Calculated properties

At the HSE06 level, a thin (10-10)-oriented layer of intermetallic Li3LaBi2 (~12 Å thick, outermost Li replaced by Cu) (remark: doubtful: the step to a band edge, which was taken from another method's bands, may not hold here) shows a calculated lowest direct band-gap energy E_dir of 0.452 eV.